## monoclinic InGaZnO4 (No. 10), Rh substitutional on Ga (RhGa), Ga and Zn ordered in rows, charge -1, spin 1/2, about Cs symmetry, nucleus: Zn with 4 O at 1.95 to 1.99 Å, 3.14 Å from the atom with the most spin, mean of 2 alike
HSE results
remark: the isotropic part lacks core polarization
isotropic ⁶⁷Zn hyperfine coupling a: -5.01 MHz
axial ⁶⁷Zn hyperfine coupling b (A∥ = a + 2b): -0.67 MHz